Calculated properties

Cs5Se5U (No. 12) by r2SCAN+rVV10 => cesium 5p occupation number per atom 6.0, barycentre of the filled part of the Cs 5p band referenced to the valence band edge E<sub>v</sub> -8.67 eV, uranium 6d occupation number per atom 2.6, uranium 5f occupation number per atom 2.8, barycentre of the filled part of the U 5f band referenced to the valence band edge E<sub>v</sub> -0.63 eV, selenium 4p occupation number per atom 4.9
Pr<sub>2</sub>Mn<sub>3</sub>Cu<sub>9</sub>As<sub>7</sub> (P-6) by DFT-r2SCAN => stiffness coefficient c<sub>11</sub> 165 GPa, stiffness coefficient c<sub>12</sub> 72.5 GPa, stiffness coefficient c<sub>13</sub> 66.9 GPa, stiffness coefficient c<sub>33</sub> 182 GPa, stiffness coefficient c<sub>44</sub> 39.2 GPa
Mg<sub>5</sub>Au<sub>3</sub>Zn (P6<sub>3</sub>/mcm) by DFT-r2SCAN => unscreened plasma energy of the conduction electrons 6.53 eV, lowest plasmon frequency 8.96 eV, plasmonic FOM (−Re ε/Im ε) at 633 nm 1.8, solar absorptance at zero transmittance 16 %, light transmittance τ<sub>v</sub> of a 10 nm layer 24 %, hyperbolic spectral bandwidth Δ(ħω) 0.00 eV
C18H22Cl4N10O3Re2 (C2/m) by r2SCAN+rVV10 => valence-band separation E<sub>v1</sub> − E<sub>v2</sub> 0.07 eV
RhAu<sub>2</sub>Zn<sub>5</sub> (I4/mmm) by DFT-r2SCAN => N(E<sub>F</sub>) 0.25 per eV per atom
Y<sub>2</sub>Ag<sub>3</sub>Cd<sub>3</sub> (R3m) by DFT-r2SCAN => avg. Bader vol. (Y) 15.9 Å^3, avg. Bader vol. (Ag) 23.6 Å^3, avg. Bader vol. (Cd) 22.5 Å^3
BaSr<sub>8</sub>Ca<sub>3</sub> (P-31m) by DFT-r2SCAN => avg. Bader vol. (Ba) 54.1 Å^3, avg. Bader vol. (Sr) 49.4 Å^3, avg. Bader vol. (Ca) 54.4 Å^3
Ba<sub>2</sub>HgSn (Fm-3m) by DFT-r2SCAN => m*<sub>DOS</sub> (electrons) 0.87 m₀, N<sub>c</sub> at 300 K 2e+19 cm^-3, energy distance from the lowest conduction band to the next 0.72 eV, effective mass of a hole (m*<sub>h</sub>) 0.14 m₀, hole DOS effective mass 0.88 m₀, valence band effective density of states N<sub>v</sub> at 300 K 2.1e+19 cm^-3
Pd<sub>6</sub>Au<sub>2</sub>Zn (C2/m) by DFT-r2SCAN => stiffness coefficient c<sub>46</sub> 0.7 GPa
Ag<sub>7</sub>Au<sub>2</sub> (P-62m) by DFT-r2SCAN => abs. cross section per particle volume (small sphere in water, 400–700 nm) 45 μm²/μm³, abs. cross section per particle volume (small sphere in water, 700–1350 nm) 0.82 μm²/μm³
FeAuTe<sub>4</sub> (C2/m) by r2SCAN+rVV10 => logarithmic volume derivative of the magnetic moment 0.69, inverse volume compressibility 48.2 GPa
MgAgAu<sub>2</sub> (Pmmn) by DFT-r2SCAN => avg. Bader vol. (Mg) 5.7 Å^3, avg. Bader vol. (Ag) 17.9 Å^3, avg. Bader vol. (Au) 22.8 Å^3
CeNi<sub>4</sub>Si (Cmmm) by DFT-HSE06 => calculated band gap 0.00 eV
AuSb<sub>4</sub>Te<sub>7</sub> (P-3m1) by r2SCAN+rVV10 => ρ × λ (worst axis) 139 ×10⁻¹⁶ Ω m²
K<sub>2</sub>ZnCr<sub>4</sub>O<sub>14</sub>·2H<sub>2</sub>O (P-1) by DFT-r2SCAN => calculated smallest direct gap 2.92 eV
C<sub>16</sub>H<sub>12</sub>MnN<sub>8</sub> (C2/c) by r2SCAN+rVV10 shifted to the HSE06 gap => index of refraction along c at a wavelength of 589 nm 1.66, refractive index at 589 nm for light polarized along b 1.67, n(589 nm) for E ⊥ bc 1.88